{"compound": "OH-terminated α-cristobalite SiO₂(101) with 4.9 single Si-OH groups per nm²", "system": "band of the Si-O stretch of OH bonded to Si (mixed with the motion of the slab's own bonds; 3 modes per cell) at the reacting site after the step Y-O-H* + HfCl4 → Y-O-HfCl3* + HCl (earlier: YCp3 binds at O-H and loses Cp as CpH, then H2O replaces the grafted group's Cp with OH, releasing CpH (twice)), 1.6 nm² surface cell", "method": "PBEsol", "remark": "such values missed their lab check in r2SCAN+rVV10; another conformer than in r2SCAN+rVV10; one OH had gained or lost an atom beforehand, which the equation doesn't show; the product may have lower forms", "harmonic wavenumber (intensity-weighted mean) [cm-1]": 897}